{"compound": "Sr2Hg4AlInSi2", "space_group": "C2", "method": "HSE12", "calculated band gap [eV]": 0.0}
{"compound": "ScSeCl", "space_group": "F-43m", "method": "evGW@r2SCAN", "calculated band gap [eV]": 3.3}
{"compound": "Sn2HfSiO6", "space_group": "R3", "method": "sX-LDA", "volume [Å³ per atom]": 15}
{"compound": "Cs3NbSe3Te", "space_group": "R3m", "method": "HSE", "formation energy [eV per atom]": -1.2}
{"compound": "Sr2CN2F2", "space_group": "P-3m1", "method": "revTPSS", "calculated band gap [eV]": 4.0}
{"compound": "ScRhAu2", "space_group": "P4/mmm", "system": "+1.5% uniaxial strain along [110]", "method": "MS2", "volume [Å³ per atom]": 16}
{"compound": "InGa3SbAs3", "space_group": "Amm2", "system": "at 0.5 GPa", "method": "HSE", "calculated smallest direct gap [eV]": 0.716}
{"compound": "Ti2ZrZn3", "space_group": "P4/mmm", "system": "on the lattice of Ti2NbZn3", "method": "r²SCAN", "calculated band gap [eV]": 0.0}
{"compound": "zinc blende BeS", "method": "HSEsol", "calculated band gap [eV]": 4.0, "experiment": "band gap = 5.5 eV"}
{"compound": "MnFe3Al2", "space_group": "Cmmm", "method": "GGA-PBEsol", "volume [Å³ per atom]": 11}
{"compound": "hexagonal HgO", "method": "r²SCAN", "remark": "without LO-TO splitting", "highest zone-center phonon [cm⁻¹]": 597}
{"compound": "NaGaAs", "space_group": "C2/m", "system": "at 6 GPa", "method": "HSE", "remark": "without LO-TO splitting", "highest zone-center phonon [cm⁻¹]": 292}
{"compound": "Sr2RhZn", "space_group": "Amm2", "method": "r²SCAN", "phonon-limited resistivity at 300 K [μΩ cm]": 23}
{"compound": "ZrRh3B", "space_group": "Pm-3m", "method": "optB88-vdW", "remark": "without LO-TO splitting", "highest zone-center phonon [cm⁻¹]": 540}
{"compound": "YTl2BiSe4", "space_group": "P2/m", "method": "r²SCAN", "mean distance from Se to its 6 nearest neighbours [Å]": 3.116}
{"compound": "Y2RhCdAl4", "space_group": "Amm2", "method": "MS2", "remark": "doubtful: it includes the strain energy of another functional's geometry", "formation energy [eV per atom]": -0.6}